Computed values

DFT (LDA) run on InAl3N2P2 (Cmm2) finished: density of states within about 0.2 eV of the Fermi level = 0.105 states/eV per atom
AM05 run on Sc5Pt4In (P4/mmm) (remark: doubtful) finished: density of states within about 0.2 eV of the Fermi level = 0.634 states/eV per atom
DFT (LDA) run on Zr4PSe5 (C2/m), +0.8% biaxial strain in the (001) plane finished: density of states within about 0.2 eV of the Fermi level = 0.357 states/eV per atom
DFT-r2SCAN run on HfAu2 (I4/mmm), under 6 GPa finished: density of states within about 0.2 eV of the Fermi level = 0.463 states/eV per atom, mean Fermi velocity = 3.216 10⁵ m/s
DFT-PBEsol run on LuYTl6 (P4/mmm) finished: density of states within about 0.2 eV of the Fermi level = 0.431 states/eV per atom
DFT (LDA) run on iron carbide (P6_322), -0.75% (0001) biaxial strain finished: density of states within about 0.2 eV of the Fermi level = 0.851 states/eV per atom, spin polarisation near the Fermi level = -32.64 %, largest spin moment on one atom = 1.672 μB
DFT (LDA) run on Ti2Au4Cd3 (P-3m1) finished: density of states within about 0.2 eV of the Fermi level = 0.661 states/eV per atom
DFT-PBEsol run on Ta2W3Ni (C2), under 8 GPa finished: density of states within about 0.2 eV of the Fermi level = 0.887 states/eV per atom